DFT-HSE06 run on ZnPd₂Mg₆ [P3̄m1], tin incorporated on the magnesium sublattice (next to 3 Mg, 3 Pd and 1 Zn), substitution level 1/24 finished: ΔE_sub = -0.17 eV